r²SCAN gives CeAuGe (P63mc) a mean Bader effective charge Q$_{B}$ of Ce of 1.62 e, a mean Bader effective charge Q$_{B}$ of Au of -1.06 e and a mean Bader effective charge Q$_{B}$ of Ge of -0.57 e. r²SCAN gives NiIr$_{2}$Pt (P4mm) a mean Bader effective charge Q$_{B}$ of Ni of 0.34 e, a mean Bader effective charge Q$_{B}$ of Ir of -0.03 e and a mean Bader effective charge Q$_{B}$ of Pt of -0.28 e. r²SCAN gives ScMoMn4 (F-43m) a mean Bader effective charge Q$_{B}$ of Sc of 1.51 e, a mean Bader effective charge Q$_{B}$ of Mo of -0.36 e and a mean Bader effective charge Q$_{B}$ of Mn of -0.29 e. r²SCAN predicts that Ni$_{2}$Au (Fd-3m) has a mean Bader effective charge Q$_{B}$ of Ni of 0.12 e and a mean Bader effective charge Q$_{B}$ of Au of -0.25 e. r²SCAN+U gives MnCr$_{3}$(PO$_{4}$)$_{6}$ (P1) a mean Bader effective charge Q$_{B}$ of Mn of 2.16 e, a mean Bader effective charge Q$_{B}$ of Cr of 2.27 e, a mean Bader effective charge Q$_{B}$ of P of 3.90 e and a mean Bader effective charge Q$_{B}$ of O of -1.35 e. r²SCAN gives Ba$_{2}$PdGa$_{10}$ (I4/mmm) a mean Bader effective charge Q$_{B}$ of Ba of 1.19 e, a mean Bader effective charge Q$_{B}$ of Pd of -0.89 e and a mean Bader effective charge Q$_{B}$ of Ga of -0.15 e. r²SCAN+rVV10 predicts that (O2)PtF6 (R-3) has a mean Bader effective charge Q$_{B}$ of Pt of 2.41 e, a mean Bader effective charge Q$_{B}$ of O of 0.22 e and a mean Bader effective charge Q$_{B}$ of F of -0.48 e. r²SCAN predicts that Rh3Zn8 (C2/m) has a mean Bader effective charge Q$_{B}$ of Rh of -0.72 e and a mean Bader effective charge Q$_{B}$ of Zn of 0.27 e. r²SCAN+rVV10 predicts that Rb$_{2}$SnBr$_{4}$ (Cmmm) has a mean Bader effective charge Q$_{B}$ of Rb of 0.85 e, a mean Bader effective charge Q$_{B}$ of Sn of 1.19 e and a mean Bader effective charge Q$_{B}$ of Br of -0.72 e. r²SCAN gives Ta$_{4}$Ru$_{2}$N (Fd-3m) a mean Bader effective charge Q$_{B}$ of Ta of 1.25 e, a mean Bader effective charge Q$_{B}$ of Ru of -1.57 e and a mean Bader effective charge Q$_{B}$ of N of -1.86 e. r²SCAN gives Ba$_{2}$Cu$_{2}$O$_{5}$ (Pna2$_{1}$) a mean Bader effective charge Q$_{B}$ of Ba of 1.59 e, a mean Bader effective charge Q$_{B}$ of Cu of 1.22 e and a mean Bader effective charge Q$_{B}$ of O of -1.12 e. r²SCAN predicts that Hf$_{3}$Al$_{3}$N (Fd-3m) has a mean Bader effective charge Q$_{B}$ of Hf of 1.27 e, a mean Bader effective charge Q$_{B}$ of Al of -0.62 e and a mean Bader effective charge Q$_{B}$ of N of -1.94 e.